Calculated properties

Mo(110) slab with a p(2×1) array of O adatoms in threefold-coordinated hollows (½ monolayer), surface Mo atom (bonded to O and 10 Mo, and to N of the adsorbate; 1.1 Å below the adsorbate-free surface's top heavy atom; Mo-O 2.03 Å, Mo-Mo 2.64 to 3.18 Å, Mo-adsorbate N 2.00 Å) beside intact adsorbed NO, θ = 0.89 nm⁻² / PBEsol ΔSCF on r²SCAN+rVV10 geometries (remark: a bond of the surface opens) / molybdenum 3d5/2 electron binding energy below the Fermi level after calibration against a single experimental peak 228.02 eV / binding energy offset of the molybdenum 3d5/2 photoemission peak from the substrate's own peak 0.12 eV